Calculated properties

r2SCAN gives the monoclinic Ba2LaTaO6 (010) surface [C2/m] (6.0 Å thick layer) an electron affinity of 1.97 eV.
LDA predicts that a 2D form of beta-gallium(II) sulfide [P6_3/mmc] (thickness of 2 layers) has an electron affinity of 4.03 eV.